Relaxed structures from a DFT study of CH2C(CH2)NH2 adsorbed on Al/Cu-terminated η2-CuAl(001) (axes b < c < a)

They can include metastable forms and reference structures, such as a clean host or a free molecule. Learned potentials proposed many of the starting structures, and made any amorphous part.

A slab (Al60C3Cu55H6N), relaxed in rev-vdW-DF2 with the first 80 atoms held:
125
Lattice="11.861 0 0 -5.7262 10.3872 0 0 0 27.5" pbc="T T F"
Al 3.222 1.439 6
Cu 5.719 1.651 6.026
Al -0.295 3.516 6
Cu 2.202 3.728 6.026
Al 8.048 5.594 6
Cu -1.315 5.806 6.026
Al 4.531 7.671 6
Cu 7.028 7.883 6.026
Al 1.013 9.749 6
Cu 3.511 9.961 6.026
Al 8.217 1.863 6.053
Al 4.699 3.94 6.053
Al 1.182 6.018 6.053
Al -2.335 8.095 6.053
Al 6.008 10.173 6.053
Cu 1.074 1.818 7.314
Cu 9.417 3.895 7.314
Cu 5.9 5.973 7.314
Cu 2.382 8.05 7.314
Cu -1.135 10.128 7.314
Cu 10.333 1.429 7.399
Cu 6.815 3.507 7.399
Cu 3.298 5.584 7.399
Cu -0.219 7.662 7.399
Cu -3.737 9.739 7.399
Al 5.745 1.694 8.638
Al 2.228 3.772 8.638
Al -1.29 5.849 8.638
Al 7.054 7.926 8.638
Al 3.536 10.004 8.638
Al 2.954 0.985 8.86
Al -0.563 3.063 8.86
Al 7.78 5.14 8.86
Al 4.263 7.217 8.86
Al 0.745 9.295 8.86
Al 0.163 0.276 9.083
Al 8.507 2.353 9.083
Al 4.989 4.431 9.083
Al 1.472 6.508 9.083
Al -2.046 8.586 9.083
Cu 7.436 0.541 10.321
Cu 3.919 2.618 10.321
Cu 0.401 4.696 10.321
Cu -3.116 6.773 10.321
Cu 5.227 8.851 10.321
Cu 4.834 0.152 10.406
Cu 1.317 2.229 10.406
Cu -2.201 4.307 10.406
Cu 6.143 6.384 10.406
Cu 2.625 8.462 10.406
Al 9.552 0.107 11.668
Cu 0.189 0.319 11.694
Al 2.686 0.531 11.72
Al 6.035 2.185 11.668
Cu 8.532 2.397 11.694
Al -0.832 2.608 11.72
Al 2.517 4.262 11.668
Cu 5.015 4.474 11.694
Al 7.512 4.686 11.72
Al -1 6.34 11.668
Cu 1.497 6.551 11.694
Al 3.995 6.763 11.72
Al -4.518 8.417 11.668
Cu -2.02 8.629 11.694
Al 0.477 8.841 11.72
Cu 7.404 0.486 12.982
Cu 3.886 2.564 12.982
Cu 0.369 4.641 12.982
Cu -3.148 6.718 12.982
Cu 5.195 8.796 12.982
Cu 4.802 0.097 13.067
Cu 1.284 2.175 13.067
Cu -2.233 4.252 13.067
Cu 6.111 6.33 13.067
Cu 2.593 8.407 13.067
Al 0.214 0.362 14.305
Al 8.557 2.44 14.305
Al 5.04 4.517 14.305
Al 1.523 6.595 14.305
Al -1.995 8.672 14.305
Al 5.776 1.774 14.535
Al 7.108 7.992 14.535
Al 3.569 10.059 14.529
Al 2.269 3.802 14.578
Al -1.284 5.9 14.578
Al -0.559 3.071 14.66
Al 4.292 7.259 14.739
Al 0.768 9.341 14.739
Al 3.013 1.025 14.764
Al 7.787 5.211 14.764
Cu 10.24 1.272 16.052
Cu 6.737 3.381 16.074
Cu 0.649 5.115 16.064
Cu 3.206 5.461 16.076
Cu -0.283 7.522 16.076
Cu -3.809 9.61 16.074
Cu 7.692 0.993 16.166
Cu 4.151 3.103 16.246
Cu -2.804 7.211 16.246
Cu 5.5 9.293 16.166
Al 0.607 1.038 17.096
Al 8.959 3.111 17.096
Cu -0.481 3.202 17.087
Al 5.432 5.169 17.118
Al -1.613 9.33 17.118
Al 1.86 7.167 17.245
Cu 4.372 7.378 17.231
Cu 0.833 9.469 17.231
Cu 3.03 1.195 17.276
Al 5.51 1.332 17.312
Cu 7.927 5.308 17.276
Al 6.85 7.545 17.312
Al 3.286 9.581 17.277
Al 1.963 3.535 17.537
Al -1.369 5.503 17.537
N 1.586 6.702 19.313
C 1.643 4.306 19.596
C 0.873 5.496 19.605
C -0.541 5.596 19.596
H 2.55 6.689 19.664
H 1.11 7.541 19.664
H 2.688 4.413 19.915
H -0.951 6.563 19.913
H 1.15 3.436 20.04
H -1.065 4.745 20.04

A slab (Al60C3Cu55H6N), relaxed in rev-vdW-DF2 with the first 80 atoms held:
125
Lattice="11.861 0 0 -5.7262 10.3872 0 0 0 27.5" pbc="T T F"
Al 3.222 1.439 6
Cu 5.719 1.651 6.026
Al -0.295 3.516 6
Cu 2.202 3.728 6.026
Al 8.048 5.594 6
Cu -1.315 5.806 6.026
Al 4.531 7.671 6
Cu 7.028 7.883 6.026
Al 1.013 9.749 6
Cu 3.511 9.961 6.026
Al 8.217 1.863 6.053
Al 4.699 3.94 6.053
Al 1.182 6.018 6.053
Al -2.335 8.095 6.053
Al 6.008 10.173 6.053
Cu 1.074 1.818 7.314
Cu 9.417 3.895 7.314
Cu 5.9 5.973 7.314
Cu 2.382 8.05 7.314
Cu -1.135 10.128 7.314
Cu 10.333 1.429 7.399
Cu 6.815 3.507 7.399
Cu 3.298 5.584 7.399
Cu -0.219 7.662 7.399
Cu -3.737 9.739 7.399
Al 5.745 1.694 8.638
Al 2.228 3.772 8.638
Al -1.29 5.849 8.638
Al 7.054 7.926 8.638
Al 3.536 10.004 8.638
Al 2.954 0.985 8.86
Al -0.563 3.063 8.86
Al 7.78 5.14 8.86
Al 4.263 7.217 8.86
Al 0.745 9.295 8.86
Al 0.163 0.276 9.083
Al 8.507 2.353 9.083
Al 4.989 4.431 9.083
Al 1.472 6.508 9.083
Al -2.046 8.586 9.083
Cu 7.436 0.541 10.321
Cu 3.919 2.618 10.321
Cu 0.401 4.696 10.321
Cu -3.116 6.773 10.321
Cu 5.227 8.851 10.321
Cu 4.834 0.152 10.406
Cu 1.317 2.229 10.406
Cu -2.201 4.307 10.406
Cu 6.143 6.384 10.406
Cu 2.625 8.462 10.406
Al 9.552 0.107 11.668
Cu 0.189 0.319 11.694
Al 2.686 0.531 11.72
Al 6.035 2.185 11.668
Cu 8.532 2.397 11.694
Al -0.832 2.608 11.72
Al 2.517 4.262 11.668
Cu 5.015 4.474 11.694
Al 7.512 4.686 11.72
Al -1 6.34 11.668
Cu 1.497 6.551 11.694
Al 3.995 6.763 11.72
Al -4.518 8.417 11.668
Cu -2.02 8.629 11.694
Al 0.477 8.841 11.72
Cu 7.404 0.486 12.982
Cu 3.886 2.564 12.982
Cu 0.369 4.641 12.982
Cu -3.148 6.718 12.982
Cu 5.195 8.796 12.982
Cu 4.802 0.097 13.067
Cu 1.284 2.175 13.067
Cu -2.233 4.252 13.067
Cu 6.111 6.33 13.067
Cu 2.593 8.407 13.067
Al 0.214 0.362 14.305
Al 8.557 2.44 14.305
Al 5.04 4.517 14.305
Al 1.523 6.595 14.305
Al -1.995 8.672 14.305
Al 5.782 1.759 14.53
Al 2.262 3.84 14.528
Al 7.102 8.005 14.525
Al 3.57 10.069 14.535
Al -1.258 5.886 14.58
Al 2.98 1.027 14.748
Al -0.511 3.089 14.737
Al 7.776 5.194 14.729
Al 0.767 9.337 14.734
Al 4.296 7.269 14.758
Cu 10.251 1.296 16.066
Cu 6.734 3.364 16.068
Cu 3.217 5.445 16.061
Cu -2.846 7.187 16.137
Cu -0.335 7.553 16.069
Cu -3.778 9.581 16.092
Cu 7.701 1.002 16.179
Cu 4.173 3.048 16.17
Cu 0.641 5.155 16.194
Cu 5.489 9.287 16.167
Al 0.59 0.984 17.106
Al 8.964 3.132 17.11
Al 5.413 5.147 17.111
Al 1.892 7.248 17.056
Cu 3.037 1.121 17.247
Cu -0.466 3.232 17.23
Cu 7.87 5.305 17.212
Cu 0.838 9.459 17.21
Al 5.466 1.231 17.258
Al 1.994 3.388 17.301
Cu 4.354 7.376 17.265
Al 6.841 7.539 17.283
Al 3.309 9.63 17.307
Al -1.701 9.151 17.507
Al -1.464 5.576 17.56
C -1.872 8.562 19.535
C -1.347 6.092 19.602
H -2.927 8.299 19.67
C -0.975 7.468 19.793
H -2.378 5.877 19.907
H -0.64 5.369 20.03
H 0.668 8.693 19.978
H 0.997 7.001 20.139
N 0.307 7.747 20.094
H -1.614 9.487 20.067

A slab (Al60C3Cu55H6N), relaxed in rev-vdW-DF2 with the first 80 atoms held:
125
Lattice="11.861 0 0 -5.7262 10.3872 0 0 0 27.5" pbc="T T F"
Al 3.222 1.439 6
Cu 5.719 1.651 6.026
Al -0.295 3.516 6
Cu 2.202 3.728 6.026
Al 8.048 5.594 6
Cu -1.315 5.806 6.026
Al 4.531 7.671 6
Cu 7.028 7.883 6.026
Al 1.013 9.749 6
Cu 3.511 9.961 6.026
Al 8.217 1.863 6.053
Al 4.699 3.94 6.053
Al 1.182 6.018 6.053
Al -2.335 8.095 6.053
Al 6.008 10.173 6.053
Cu 1.074 1.818 7.314
Cu 9.417 3.895 7.314
Cu 5.9 5.973 7.314
Cu 2.382 8.05 7.314
Cu -1.135 10.128 7.314
Cu 10.333 1.429 7.399
Cu 6.815 3.507 7.399
Cu 3.298 5.584 7.399
Cu -0.219 7.662 7.399
Cu -3.737 9.739 7.399
Al 5.745 1.694 8.638
Al 2.228 3.772 8.638
Al -1.29 5.849 8.638
Al 7.054 7.926 8.638
Al 3.536 10.004 8.638
Al 2.954 0.985 8.86
Al -0.563 3.063 8.86
Al 7.78 5.14 8.86
Al 4.263 7.217 8.86
Al 0.745 9.295 8.86
Al 0.163 0.276 9.083
Al 8.507 2.353 9.083
Al 4.989 4.431 9.083
Al 1.472 6.508 9.083
Al -2.046 8.586 9.083
Cu 7.436 0.541 10.321
Cu 3.919 2.618 10.321
Cu 0.401 4.696 10.321
Cu -3.116 6.773 10.321
Cu 5.227 8.851 10.321
Cu 4.834 0.152 10.406
Cu 1.317 2.229 10.406
Cu -2.201 4.307 10.406
Cu 6.143 6.384 10.406
Cu 2.625 8.462 10.406
Al 9.552 0.107 11.668
Cu 0.189 0.319 11.694
Al 2.686 0.531 11.72
Al 6.035 2.185 11.668
Cu 8.532 2.397 11.694
Al -0.832 2.608 11.72
Al 2.517 4.262 11.668
Cu 5.015 4.474 11.694
Al 7.512 4.686 11.72
Al -1 6.34 11.668
Cu 1.497 6.551 11.694
Al 3.995 6.763 11.72
Al -4.518 8.417 11.668
Cu -2.02 8.629 11.694
Al 0.477 8.841 11.72
Cu 7.404 0.486 12.982
Cu 3.886 2.564 12.982
Cu 0.369 4.641 12.982
Cu -3.148 6.718 12.982
Cu 5.195 8.796 12.982
Cu 4.802 0.097 13.067
Cu 1.284 2.175 13.067
Cu -2.233 4.252 13.067
Cu 6.111 6.33 13.067
Cu 2.593 8.407 13.067
Al 0.214 0.362 14.305
Al 8.557 2.44 14.305
Al 5.04 4.517 14.305
Al 1.523 6.595 14.305
Al -1.995 8.672 14.305
Al 5.787 1.756 14.533
Al 2.281 3.86 14.511
Al 7.096 7.989 14.529
Al 3.575 10.069 14.525
Al -1.272 5.893 14.582
Al -0.515 3.083 14.727
Al 7.777 5.197 14.738
Al 4.284 7.26 14.747
Al 0.772 9.335 14.734
Al 2.982 1.039 14.758
Cu 10.243 1.285 16.064
Cu 6.74 3.368 16.068
Cu 0.632 5.133 16.139
Cu 3.18 5.469 16.095
Cu -0.26 7.51 16.067
Cu -3.818 9.6 16.061
Cu 7.706 0.987 16.182
Cu 4.178 3.055 16.166
Cu -2.832 7.201 16.187
Cu 5.481 9.278 16.165
Al 0.577 0.985 17.116
Al 8.963 3.123 17.114
Al 5.406 5.148 17.103
Al -1.612 9.296 17.087
Cu -0.474 3.215 17.207
Al 1.983 3.384 17.244
Cu 7.883 5.307 17.233
Cu 4.343 7.356 17.244
Cu 0.83 9.446 17.215
Al 3.26 9.529 17.248
Cu 3.045 1.138 17.265
Al 5.52 1.305 17.303
Al 6.833 7.538 17.303
Al 1.796 7.073 17.514
Al -1.447 5.557 17.556
C -1.003 6.052 19.558
C 1.413 6.788 19.581
H -1.286 7.107 19.651
C 0.391 5.809 19.825
H 1.105 7.808 19.841
H 2.391 6.541 20.016
H 0.111 3.792 20.094
H -1.686 5.403 20.121
H 1.749 4.323 20.229
N 0.763 4.569 20.194
